Simulation summary

compound	space group	system	theory	remark	result	lab value
CaTl₃	#221	-	DFT (r2SCAN)	-	lattice constant a 4.824 Å	a = 4.79 Å (L1_2)
bare W(110)	-	reaction HfCl4 → HfCl3* + Cl* at a full inhibitor layer of pyrrole (bound by pyrrole → C4H4N* + ½ H2; 4.7 per nm²), 1.48 nm² cell, gas at 10 Pa	transition-state theory on r²SCAN+rVV10	not checked against measurements; with estimated vibrations	log10 of the prefactor of the reaction from the adsorbed state in s⁻¹ (250 °C) 11.3; log10 of the rate constant of the reaction from the adsorbed state in s⁻¹ (250 °C) -0.9	-